Calculated properties

| Formula | Space group | Functional | C44 [GPa] | ν_VRH | Aggregate compressional wave velocity VP [km/s] | Polycrystalline transverse sound velocity [km/s] | Debye temperature from elastic constants [K] |
|---|---|---|---|---|---|---|---|
| L12 NbIr3 | - | DFT (PBEsol) | 269.8 | 0.235 | 5.819 | 3.423 | 462.1 |
| Cd1 Hg1 Te3 Zn1 | No. 156 | DFT (PBEsol) | 14.29 | 0.335 | 3.158 | 1.572 | 165.1 |